First-principles data

1. Dy$_{4}$Mg$_{2}$ZrGeO$_{12}$ (P$\bar{1}$), gap: G0W0: G₀W₀@r²SCAN (remark: 4f levels left out) theoretical least direct gap by G0W0, before the exciton 7.12 eV
2. ferroelectric NaNO$_{2}$, gap: G0W0: G₀W₀@r²SCAN theoretical least direct gap by G0W0, before the exciton 7.23 eV
3. Ca$_{2}$Ge$_{3}$F$_{15}$ (P1), gap: G0W0: G₀W₀@r²SCAN (remark: may be a smaller cell's indirect gap) theoretical least direct gap by G0W0, before the exciton 9.16 eV
4. KNdTi$_{2}$O$_{6}$ (Fm$\bar{3}$m), gap: G0W0: G₀W₀@r²SCAN (remark: 4f levels left out) theoretical least direct gap by G0W0, before the exciton 3.43 eV
5. Hf$_{2}$Ti$_{2}$V$_{2}$O$_{13}$ (Cmm2), gap: G0W0: G₀W₀@r²SCAN theoretical least direct gap by G0W0, before the exciton 3.23 eV
6. Li5Ag(PO4)2 (Pm), gap: G0W0: G₀W₀@r²SCAN theoretical least direct gap by G0W0, before the exciton 6.70 eV
7. HfTi$_{2}$SnO$_{7}$ (Cm), gap: G0W0: G₀W₀@r²SCAN theoretical least direct gap by G0W0, before the exciton 3.42 eV
8. CsAlTiO$_{4}$ (Pna2$_{1}$), gap: G0W0: G₀W₀@r²SCAN theoretical least direct gap by G0W0, before the exciton 7.57 eV
9. LiSbO$_{2}$ (Pbcn): G₀W₀@r²SCAN theoretical least direct gap by G0W0, before the exciton 5.41 eV
10. tetragonal NbHfBa₂O₅N (P4mm), gap: G0W0: G₀W₀@r²SCAN theoretical least direct gap by G0W0, before the exciton 3.26 eV
11. LiBiO2 (P21/c), gap: G0W0: G₀W₀@r²SCAN theoretical least direct gap by G0W0, before the exciton 3.91 eV
12. RbSnCl$_{3}$ (Pnma), gap: G0W0: G₀W₀@r²SCAN theoretical least direct gap by G0W0, before the exciton 5.23 eV
13. SrO$_{2}$ (P3$_{1}$21), gap: G0W0: G₀W₀@r²SCAN theoretical least direct gap by G0W0, before the exciton 6.65 eV
14. BaTeF$_{6}$ (P2$_{1}$), gap: G0W0: G₀W₀@r²SCAN theoretical least direct gap by G0W0, before the exciton 7.89 eV
15. K$_{11}$In(PO$_{4}$)$_{4}$ (P1), gap: G0W0: G₀W₀@r²SCAN theoretical least direct gap by G0W0, before the exciton 6.44 eV
16. RbErSbF$_{7}$ (Cmcm), gap: G0W0: G₀W₀@r²SCAN (remark: 4f levels left out) theoretical least direct gap by G0W0, before the exciton 7.92 eV